Simulation summary

| compound | case | theory | remark | result |
|---|---|---|---|---|
| vapor-phase ligand metathesis of SiH(CH3)3 with SiH4 giving SiH2(CH3)2 and SiH3CH3 | - | r²SCAN-D4//ωB97X-D3(BJ) | not checked against measurements | ΔH‡(298 K) relative to separated reactants on the singlet surface 275.5 kJ/mol |
| CH3CH2O on CH2CHCH2/Ir(111) at a precoverage of 2.9 CH2CHCH2/nm² | 1.03 nm² surface supercell | RPBE//rev-vdW-DF2 | the same calculation in rev-vdW-DF2 missed its lab check on clean surfaces; the layer rearranges into a higher form than its reference, and a lower one may exist | ΔE_form with CH4, H2O and H2 gases as the energy reference 3.23 eV; adsorption energy relative to that on the clean surface (positive = destabilized) 0.60 eV |
| (0001)-oriented β-Si3N4 capped with F and NH at respective areal densities of 6.0 and 6.0 per nm² | etch step (*N)2(*NH)SiF + FNO(g) → (*N)2SiF2 + *NH(NO) (FNO breaking the Si-N back bond (to *NH)), 1.50 nm² supercell | rev-vdW-DF2//r²SCAN+rVV10 | r2SCAN+rVV10 missed its lab check on barriers; a lower path may exist | barrier height ΔE‡ above the adsorbed pre-reaction complex 1.26 eV; ETS (relative to separated reactants) 0.96 eV; reverse energy barrier ΔE‡ relative to an intermediate 0.19 eV; overall energy barrier (largest rise from any state to a later one) 1.26 eV |
| the third transition state in the aqueous cleavage of the Si-C bond of SiF3-CH=CH2 (a cluster model of a low-k film, as made or after a plasma) by HF2⁻ | 3 further explicit waters, etchant at 1 mol/L, associative path; at this point: Si-C breaks and H transfer | ωB97M-V/SMD//B3LYP-D4 | - | bond order (Wiberg) of the Si–C linkage to the departing fragment 0.44; net atomic charge of the silicon centre from intrinsic atomic orbitals 1.95 e; charge of the departing C atom in the intrinsic atomic orbital basis -0.62 e |
| post-reaction complex for the gas-phase ligand metathesis TaH2(CH3)Cl2 + AlH3 → TaH3Cl2 + AlH2(CH3) | singlet spin state | r²SCAN-D4//ωB97X-D3(BJ) | not checked against measurements | relative enthalpy at 298 K (vs. separated reactants) -159.1 kJ/mol |
| reduced-density amorphous InGaZnO4 (ρ = 4.75 g cm⁻³) | O atom (neighbours Ga at 1.80 Å (which has 4 O), Ga at 1.84 Å (4 O), Zn at 2.03 Å (4 O)), pristine, quenched model 6, 1 eV broadening, energies calibrated against the measured ZnO peak | r²SCAN with half a core hole | not checked against measurements; a learned potential made the glass | O K-edge absorption cross section at the 1st of 2 peaks 1.23 Mb; O K-edge absorption cross section at the 2nd of 2 peaks 1.22 Mb |
| Si(100)-(2×1) with the dangling bond of each dimer atom saturated by H | band of the Si-H stretch of SiH bonded to three Si (5 modes per cell) at the reacting site before the step Si-H* + Hf(MeCp)2Me(OMe) → Si-Hf(MeCp)2(OMe)* + CH4, 1.2 nm² supercell | PBEsol | not checked against measurements; rough, from few k-points | IR intensity per cell summed over both in-plane directions 93 km/mol |
| 4H-carborundum | Pt_C, 4H, C(k) site, q = +2 | r²SCAN + T-matrix | not checked against measurements; the defect's scattering is probably a little low; a charged defect's resonance can depend on the cell's size | f_res,min from the phonon scattering phase shifts, sharp or broad resonance 1.8 THz |